Calculated properties

HSE06 hybrid DFT run on magnesium orthosilicate (Mg2SiO4) [Cmc21, #36] finished: computed energy gap = 6.75 eV; vs measured: Mg2SiO4 (forsterite, Pnma): band gap = 8.7 eV (300 K, normal-incidence specular reflectance)
r2SCAN+rVV10 run on Li5PSe4Cl2 [Amm2], (111) surface (remark: perhaps lowered by a distortion) finished: surface formation energy = 0.39 J/m^2